Computed values

With PBE+D3(BJ), we obtain for Ti2S2TeSe in Pm, #6 a DOS within ~0.4 eV of EF of 0.374 states/eV per atom and a mixing energy relative to TiSSe and TiSTe in the P3m1 structure of -0.558 meV per atom.
Calculations on substitutional Se on the C site in Nb4CN3 in Cmm2, #35 (substitution level 1/4) with DFT (LDA) (remark: doubtful) yield a DOS within ~0.4 eV of EF of 0.263 states/eV per atom.
Calculations on a neutral Pt-site vacancy in tetragonal diplatinum silicide (24-atom supercell) with DFT-PBEsol yield a DOS within ~0.4 eV of EF of 0.315 states/eV per atom.
Calculations on a neutral Ti-on-Cr antisite defect in CrTiC2 in R-3m, #166 (28-atom supercell) with DFT (r2SCAN) yield a DOS within ~0.4 eV of EF of 0.484 states/eV per atom.
Calculations on Sb substituting for Ta in TaMoS4 in P-3m1 (1 in 6) with PBE+D3(BJ) yield a DOS within ~0.4 eV of EF of 0.288 states/eV per atom.
Calculations on Nb2Ta3Si2C3 in Imm2, #44 with DFT (r2SCAN) yield a DOS within ~0.4 eV of EF of 0.467 states/eV per atom.
With DFT (r2SCAN), we obtain for a neutral Zr-on-Ti antisite in ZrTi2N3 in P-3m1 (24-atom cell) a DOS within ~0.4 eV of EF of 0.366 states/eV per atom.
With rSCAN, we obtain for NbHf2TiO8 in Pmmm, #47 (remark: doubtful) a DOS within ~0.4 eV of EF of 0.235 states/eV per atom and a near-EF spin polarization of 40.98 %.
Calculations on ZrTi2NbB8 in Cmmm with DFT (r2SCAN) yield a DOS within ~0.4 eV of EF of 0.197 states/eV per atom and a mixing energy relative to ZrNb3B8 and ZrTi3B8 in the P6/mmm structure of -9.910 meV per atom.
Calculations on a neutral Te-on-S antisite defect (site 1 of 4) in Mo3TiS4Te4 in P3m1, #156 (36-atom supercell) with PBE+D3(BJ) yield a DOS within ~0.4 eV of EF of 0.373 states/eV per atom.
With DFT-PBE, we obtain for GeSiC in C2/m, #12 a DOS within ~0.4 eV of EF of 0.082 states/eV per atom.
Calculations on WTaN2 in Pmm2, #25 with DFT (r2SCAN) yield a DOS within ~0.4 eV of EF of 0.375 states/eV per atom.
Calculations on substitutional Ta on the W site in D019 Ir3W (substitution level 1/6) with DFT-PBEsol yield a DOS within ~0.4 eV of EF of 0.517 states/eV per atom.
With DFT (r2SCAN), we obtain for a neutral Ti-site vacancy in Ti3HfN4 in Pm-3m, #221 (32-atom supercell) a DOS within ~0.4 eV of EF of 0.402 states/eV per atom.
Calculations on a neutral Au-on-In antisite defect in Ga2InAu2 in P6_3/mmc, #194 (30-atom supercell) with DFT (r2SCAN) yield a DOS within ~0.4 eV of EF of 0.327 states/eV per atom.
With DFT-PBE, we obtain for a neutral Sn vacancy (next to 1 Ge and 3 Sn) in GeSn7 in P-43m (32-atom cell) a DOS within ~0.4 eV of EF of 0.344 states/eV per atom.
With DFT (LDA), we obtain for fcc copper a DOS within ~0.4 eV of EF of 0.327 states/eV per atom.
Calculations on WHfS2Te2 in P-6m2 with rev-vdW-DF2 yield a DOS within ~0.4 eV of EF of 0.412 states/eV per atom.
With DFT-PBE, we obtain for substitutional Mn on the Ni site (next to 12 Ni) in Ni3Fe2 in R-3m, #166 (with 16.7% manganese) a DOS within ~0.4 eV of EF of 1.305 states/eV per atom, a near-EF spin polarization of -29.91 %, a net spin magnetization integrated over the cell of 14.74 μB and a maximum site-projected spin moment of 2.579 μB.
With SCAN, we obtain for ZrHfNi4Si4 in Cmmm, #65 a DOS within ~0.4 eV of EF of 0.522 states/eV per atom.
With r2SCAN+SOC, we obtain for substitutional As on the Si site (site 3 of 4) in Sn2GeSi2 in Imm2, #44 (with 12.5% arsenic) a DOS within ~0.4 eV of EF of 0.145 states/eV per atom.
With DFT (LDA), we obtain for Mo2WC3 in P-6m2, #187 a DOS within ~0.4 eV of EF of 0.205 states/eV per atom.
With DFT (r2SCAN), we obtain for VTaN2 in Cm, #8 (remark: doubtful) a DOS within ~0.4 eV of EF of 0.220 states/eV per atom.
With DFT (r2SCAN), we obtain for a neutral N-on-C antisite in Hf4CN3 in Pm-3m (32-atom cell) a DOS within ~0.4 eV of EF of 0.272 states/eV per atom.
With DFT-PBE, we obtain for substitutional Co on the Cu site (site 2 of 3) in CuPt in P3m1, #156 (with 16.7% cobalt) a DOS within ~0.4 eV of EF of 0.713 states/eV per atom, a near-EF spin polarization of -22.27 %, a net spin magnetization integrated over the cell of 2.145 μB and a maximum site-projected spin moment of 1.817 μB.
With SCAN, we obtain for Ga7ZnPt4Li4 in Fd-3m, #227 (widely separated impurity pair) (remark: doubtful) a DOS within ~0.4 eV of EF of 0.229 states/eV per atom.
Calculations on MoWTe4 in Pmn2_1, #31 with DFT-PBE yield a DOS within ~0.4 eV of EF of 0.329 states/eV per atom.
With RPBE, we obtain for V substituting for Nb in Nb2N in P-3m1 (1 in 18) a DOS within ~0.4 eV of EF of 0.479 states/eV per atom.
With DFT-PBEsol, we obtain for ZrHf5N6 in C2/m, #12 a DOS within ~0.4 eV of EF of 0.296 states/eV per atom.
With PBE+D3(BJ), we obtain for As substituting for S (site 1 of 6) in TaMo3S6Se2 in Pm (16.7% As) a DOS within ~0.4 eV of EF of 0.366 states/eV per atom.
Calculations on a neutral Ni-site vacancy (site 1 of 2) in Ni3CoTi2Si6 in Amm2, #38 (24-atom supercell) with DFT (r2SCAN) (remark: doubtful: the average over energy may be far from the value at the Fermi level itself, and can even change the other way) yield a DOS within ~0.4 eV of EF of 0.331 states/eV per atom.
With optB88-vdW, we obtain for substitutional Ta on the Nb site in NbSi2 (niobium disilicide) in P3_112, #151 (substitution level 1/9) a DOS within ~0.4 eV of EF of 0.313 states/eV per atom.